Formula; Symmetry; System; Method; Result
SrAg2GeSi; I4mm; -; r2SCAN; "lattice constant a 4.422 Å; lattice constant c 10.65 Å; density 6.446 g/cm³; mean distance to the nearest neighbour 2.664 Å; shortest distance between two atoms 2.385 Å"
monoclinic In6Ga; C2/m; cadmium dopant on an indium site (CdIn) (next to 2 Ga and 10 In), 1 in 24; PBEsol; "lattice constant a 9.920 Å; lattice constant b 4.829 Å; lattice constant c 7.169 Å; mean distance from the doped site to its 12 nearest neighbours 3.235 Å; change in volume per atom -0.741 %"
monoclinic GaAl3N4; P2_1; silicon dopant on a gallium site (SiGa), 1 in 4; r2SCAN; "lattice constant a 5.396 Å; lattice constant b 5.053 Å; lattice constant c 6.226 Å; mean distance from the doped site to its 4 nearest neighbours 1.785 Å; change in volume per atom -0.320 %"
orthorhombic Nb2Tl5S4Br9; Immm; iodine dopant on a bromine site (IBr) (site 1 of 3), 11.1% I; HSE06; "lattice constant a 7.431 Å; lattice constant b 10.33 Å; lattice constant c 16.46 Å; mean distance from the doped site to its 6 nearest neighbours 3.680 Å; change in volume per atom 2.183 %"
hexagonal CaAuAl; P-62m; -; r2SCAN; "lattice constant a 7.196 Å; lattice constant c 4.276 Å; density 6.859 g/cm³; mean distance to the nearest neighbour 2.836 Å; shortest distance between two atoms 2.719 Å"
orthorhombic AgInS2; Pmn2_1; tellurium dopant on a sulfur site (TeS) (next to 1 Ag and 3 In), 1 in 16; r2SCAN; "lattice constant a 4.172 Å; lattice constant b 8.384 Å; lattice constant c 5.796 Å; mean distance from the doped site to its 4 nearest neighbours 2.914 Å; change in volume per atom 1.517 %"
Al3N2P; Cm; -; r2SCAN; "lattice constant a 12.46 Å; lattice constant b 3.340 Å; lattice constant c 7.970 Å"
monoclinic GaI2; C2/m; zinc dopant on a gallium site (ZnGa), 1 in 8; rVV10; "lattice constant a 10.34 Å; lattice constant b 8.623 Å; lattice constant c 5.469 Å; mean distance from the doped site to its 4 nearest neighbours 2.634 Å; change in volume per atom -0.863 %"
monoclinic Pd2In; C2/m; -; r2SCAN; "lattice constant a 8.662 Å; lattice constant b 4.132 Å; lattice constant c 5.671 Å"
monoclinic CdHg2STe2; Cm; zinc dopant on a cadmium site (ZnCd), 1 in 6; r2SCAN; "lattice constant a 7.699 Å; lattice constant b 13.41 Å; lattice constant c 7.308 Å; mean distance from the doped site to its 4 nearest neighbours 2.530 Å; change in volume per atom -1.288 %"
trigonal Sn3Si11C2; P3m1; phosphorus dopant on a silicon site (PSi) (site 10 of 11), 9.09% P; r2SCAN; "lattice constant a 3.827 Å; lattice constant c 25.06 Å; mean distance from the doped site to its 4 nearest neighbours 2.376 Å; change in volume per atom -0.458 %"
delafossite CuInO2; -; phosphorus dopant on an indium site (PIn), 1 in 7; r2SCAN; "lattice constant a 3.321 Å; lattice constant c 17.39 Å; mean distance from the doped site to its 6 nearest neighbours 2.233 Å; change in volume per atom 0.911 %"
monoclinic SnGeSe2; P2_1/c; -; r²SCAN+rVV10; "lattice constant a 7.916 Å; lattice constant b 4.580 Å; lattice constant c 11.29 Å"
orthorhombic Sc3SiS2; Immm; -; r2SCAN; "lattice constant a 3.741 Å; lattice constant b 5.298 Å; lattice constant c 11.32 Å"
CaAl2SiO6; Cc; Ge substituting for Si, 1 in 4; r2SCAN; "lattice constant a 9.679 Å; lattice constant b 8.640 Å; lattice constant c 5.286 Å; mean distance from the doped site to its 4 nearest neighbours 1.748 Å; change in volume per atom 1.034 %"
brownmillerite-type Ca2Al2O5; -; ruthenium dopant on an aluminum site (RuAl) (4-fold site), 1 in 8; r2SCAN; "lattice constant a 14.82 Å; lattice constant b 5.317 Å; lattice constant c 5.237 Å; mean distance from the doped site to its 4 nearest neighbours 1.991 Å; change in volume per atom 1.618 %"